Calculated properties

Q: What does r2SCAN give for a crystalline WN/a-HfO2 gate stack, with 7 O/nm² at the interface (remark: a learned potential made the glass)?
A: The vacuum work function of the separated metal slab is 6.414 eV.

Task: estimate the r2SCAN result for a crystalline Ti3HfN4/a-Al2O3 gate stack (remark: a learned potential made the glass).
Answer: vacuum work function of the separated metal slab 2.587 eV and unrelaxed interfacial separation energy per unit area 1.311 J/m2

Task: estimate the r2SCAN result for Cu3Ti on amorphous Al2O3 (remark: a learned potential made the glass).
Answer: vacuum work function of the separated metal slab 3.837 eV and unrelaxed interfacial separation energy per unit area 1.979 J/m2

Task: estimate the r2SCAN result for a crystalline Zr3TiC4/a-Al2O3 gate stack, with 2 O/nm² at the interface (remark: a learned potential made the glass).
Answer: vacuum work function of the separated metal slab 4.479 eV and unrelaxed interfacial separation energy per unit area 3.092 J/m2

Task: estimate the r2SCAN result for a crystalline Ti3TaN4/a-HfO2 gate stack, with 2 O/nm² at the interface (remark: a learned potential made the glass).
Answer: vacuum work function of the separated metal slab 4.490 eV and unrelaxed interfacial separation energy per unit area 3.405 J/m2

Q: What does r2SCAN give for YZr on amorphous Al2O3 (remark: a learned potential made the glass)?
A: The vacuum work function of the separated metal slab is 2.853 eV and the unrelaxed interfacial separation energy per unit area is 3.931 J/m2.

Task: estimate the r2SCAN result for a crystalline NbAlN2/a-Al2O3 gate stack, with 4.5 O/nm² at the interface (remark: a learned potential made the glass).
Answer: vacuum work function of the separated metal slab 5.736 eV

Task: estimate the r2SCAN result for a largely disordered LaRe/a-HfO2 gate stack, with 7 O/nm² at the interface (remark: a learned potential made the glass).
Answer: vacuum work function of the separated metal slab 2.692 eV

Task: estimate the r2SCAN result for an In3Pt/a-HfSiO4 gate stack (remark: a learned potential made the glass).
Answer: vacuum work function of the separated metal slab 3.954 eV and unrelaxed interfacial separation energy per unit area 0.447 J/m2

Task: estimate the r2SCAN result for a Co3Al/a-ZrO2 gate stack (remark: a learned potential made the glass).
Answer: vacuum work function of the separated metal slab 4.234 eV and unrelaxed interfacial separation energy per unit area 2.075 J/m2

Task: estimate the r2SCAN result for Bi3Tl on amorphous HfO2 (remark: a learned potential made the glass).
Answer: vacuum work function of the separated metal slab 3.684 eV and unrelaxed interfacial separation energy per unit area 0.329 J/m2

Q: What does r2SCAN give for CaTa on amorphous HfO2 (remark: a learned potential made the glass)?
A: The vacuum work function of the separated metal slab is 2.887 eV and the unrelaxed interfacial separation energy per unit area is 2.639 J/m2.